Computed values

optB88-vdW predicts that a Na substitutional on Rb in AgKRbP in Amm2 (1 in 8) (remark: doubtful: it includes the strain energy of another functional's geometry) has a substitutional energy of 0.27 eV.